DFT results

a Ba2AgIn2(010) slab (space group C2/m) (5.2 Å thick film) was studied in HISS, where its work function Φ equals 2.44 eV.
A (100) film of TiMn2Ga3 (about 8 Å thick ({110} on the underlying tetragonal axes)) was studied in SOGGA (remark: doubtful), where its work function Φ equals 4.32 eV.
The (001) surface of V2WSi6 (space group C222) (19.1 Å film) was studied in optB86b-vdW, where its work function Φ equals 4.32 eV.
Within HSEsol, a Ba3Ti2O6(101) slab (space group I4/mmm) (3.9 Å thick film) is found to have a work function Φ of 2.41 eV.
a Ti7Rh(100) slab (space group Immm) (7.7 Å thick film) was studied in vdW-DF3-opt2, where its work function Φ equals 3.76 eV.
a ScPtAl(001) slab (space group Pnma) (11.3 Å thick film) was studied in r2SCAN+SOC, where its work function Φ equals 3.59 eV.
a CrB-type MnB(001) slab (13.2 Å thick film) was studied in HSEsol, where its work function Φ equals 4.49 eV.
Within HSE06, a sheet of In8S11Br (remark: doubtful) is found to have a work function Φ of 4.07 eV.
Within optB88-vdW, a (110) film of BaZn (thickness ≈ 11 Å, Zr substituted for the outermost Ba) is found to have a work function Φ of 3.36 eV.
Within HSE06, a (11-20) film of CsPtF6 (~8 Å thick, indexed on the ordered crystal's axes, outermost F replaced by Cl) is found to have a work function Φ of 7.67 eV.
a LaSc2In3(101) slab (space group P4/mmm) (10.3 Å thick film) was studied in HSE06, where its work function Φ equals 3.48 eV.
Within HSE06, a Ba2Mg2Ga(001) slab (space group C2/c) (11.2 Å thick film) is found to have a work function Φ of 2.71 eV.
Within HSE06, the (110) surface of Sr2MgAg (space group P4/mmm) (8.3 Å film) is found to have a work function Φ of 2.57 eV.
The (100) surface of NbIr (space group Pmma) (13.7 Å film) was studied in PBEsol, where its work function Φ equals 4.36 eV.
A neutral Sb vacancy in a sheet of SbSe2 (48-atom cell) was studied in LDA (remark: doubtful), where its work function Φ equals 5.57 eV.
Within r²SCAN, a CrIr(11-20) slab (space group P-6m2) (12.0 Å thick film) (remark: doubtful: the cells may be in different spin or electronic states, so their differences needn't come from the stated change) is found to have a work function Φ of 4.69 eV.